First-principles data

At the r²SCAN+rVV10 level, Y₂Tl in P6₃/mmc, No. 194 shows a current spin polarization P (majority minus minority) of 47 %, a root-mean-square Fermi speed ⟨v_F²⟩^(1/2) of 2.88 10⁵ m/s, a smallest principal plasma frequency of 2.22 eV, a resistivity–mean free path product of 25.9 10⁻¹⁶ Ω m², a resistivity–mean free path product along the most favorable axis of 20.0 10⁻¹⁶ Ω m² and a ρλ figure of merit along the least favorable axis of 30.3 10⁻¹⁶ Ω m².
At the DFT (r2SCAN) level, ZrCu2Si2 in I4/mmm shows a current spin polarization P (majority minus minority) of 0.0 %.
At the DFT (r2SCAN) level, RhIn₃ in P4₂/mnm, No. 136 shows a current spin polarization P (majority minus minority) of 0.0 %, a smallest principal plasma frequency of 2.44 eV, a largest principal plasma frequency of 2.92 eV, a resistivity–mean free path product of 41.1 10⁻¹⁶ Ω m², a resistivity–mean free path product along the most favorable axis of 32.6 10⁻¹⁶ Ω m² and a ρλ figure of merit along the least favorable axis of 47.4 10⁻¹⁶ Ω m².
At the DFT (r2SCAN) level, BaLaPd2P2 in P21 shows a current spin polarization P (majority minus minority) of 0.0 %, a smallest principal plasma frequency of 1.87 eV, a largest principal plasma frequency of 2.38 eV, a resistivity–mean free path product of 30.8 10⁻¹⁶ Ω m², a resistivity–mean free path product along the most favorable axis of 25.3 10⁻¹⁶ Ω m² and a ρλ figure of merit along the least favorable axis of 40.5 10⁻¹⁶ Ω m².